DFT results

Calculations on Cs₂PtF₆ (Fm3̄m, #225) with DFT (r2SCAN) yield a K0 of 17 GPa.
Calculations on Fr4CrS4 (P42/nmc) with r2SCAN+rVV10 yield a mean atomic volume of 37 Å³ per atom.
Calculations on Zr₄Cu₃Ga (Pmm2, #25) with DFT (r2SCAN) yield a formation enthalpy of -0.3 eV per atom.
Calculations on TaMoGaC (P6̄m2, #187) with DFT (r2SCAN) yield an unscreened plasma frequency of 4.58 eV, a root-mean-square Fermi velocity of 5.53 ×10⁵ m/s, a figure of merit ρ0λ of 13.6 ×10⁻¹⁶ Ω m², a lowest plasma frequency ωp of 2.40 eV, a maximum Drude plasma frequency of 5.35 eV and a ρ × λ (best axis) of 10.2 ×10⁻¹⁶ Ω m².
Calculations on Hf3FeAl3Si2 (P-62m) with DFT (r2SCAN) yield a mean atomic volume of 16 Å³ per atom.
Calculations on BaAl₂Si₂ (P3̄m1, #164) with DFT (r2SCAN) yield an imaginary dielectric function ε2 (interband only) at 3 eV of 18 and an imaginary dielectric function ε2 (interband only) at 5 eV of 8.9.
With r2SCAN+U, we obtain for AgMnPuO₆ (P3̄1c, #163) a zz component of the Ag electric-field-gradient tensor in its principal axis system of -2.75 ×10²¹ V/m², a silver electric field gradient (EFG) asymmetry parameter of 0.00, a zz component of the Mn electric-field-gradient tensor in its principal axis system of -0.01 ×10²¹ V/m², a manganese electric field gradient (EFG) asymmetry parameter of 0.00, a Mn quadrupolar coupling magnitude of 0.080 MHz and a highest Mn NQR frequency of 0.024 MHz.
Calculations on RbK₃Ru₂O₈ (P3̄m1, #164) with r2SCAN shifted to the HSE06 gap yield a RI (long-wavelength limit) of 1.82, a high-frequency dielectric constant ε∞ of 3.33, a real refractive index (589 nm) of 1.90, an optical anisotropy Δn in the long-wavelength limit of 0.054, a birefringence at 589 nm of 0.053 and an absorption threshold for vertical transitions at α = 1 μm⁻¹ of 2.67 eV.
With DFT (r2SCAN), we obtain for TlAgMoO₄ (P2₁/m, #11) a calculated smallest same-k valence-to-conduction gap with SOC of 2.74 eV.
With DFT (r2SCAN), we obtain for ScAuP₂ (P4/nmm, #129) a volume-normalized absorption cross section of a small nanosphere in water (400–700 nm) of 15 μm²/μm³ and a volume-normalized absorption cross section of a small nanosphere in water (700–1350 nm) of 5.2 μm²/μm³.
Calculations on BaPbBr4 (P4/mmm) with r2SCAN+SOC yield a spin-orbit-induced spin splitting in the valence band of 0.00 meV, a spin-splitting parameter α of the valence band of 0.00 eV Å, a spin splitting of the conduction band of 0.00 meV and a coefficient α of the linear-in-k spin splitting in the conduction band of 0.00 eV Å.
Calculations on Hg₂InSe (C2/m, #12) with r2SCAN+rVV10 yield an occupied Se 4p band center relative to the Fermi level of -3.32 eV.
Calculations on BaMg₂Se₃ (Immm, #71) with r2SCAN+rVV10 yield a bulk/shear modulus ratio of 1.82, a speed of sound (longitudinal) of 4.43 km s⁻¹, a shear-wave speed cs of 2.49 km s⁻¹, a mean sound speed of 2.77 km s⁻¹, a Debye characteristic temperature of 278 K and a theoretical minimum κL of 0.60 W/mK.
Calculations on MoTe₂ (P6̄m2, #187) with r2SCAN+rVV10 yield an average atomic basin volume of molybdenum from Bader analysis of 16.1 Å3 and an average atomic basin volume of tellurium from Bader analysis of 34.4 Å3.
Calculations on Ni₃InGe₂ (P6/mmm, #191) with DFT (r2SCAN) yield a wavelength of the reflectance dip of 440 nm and a reflectivity at the bottom of the spectral dip of 35 %.
With DFT (r2SCAN), we obtain for TiAgIn (Cmcm, #63) a shear modulus of 40.6 GPa, an E of 107 GPa, a Poisson's ratio of 0.32, a volumetric mass density of 8.00 g cm⁻³, a B of 98.5 GPa and an AU of 0.55.